NiSn4 (Ccce, No. 68) by PBEsol => density of states within about 0.4 eV of the Fermi energy 0.416 states/eV per atom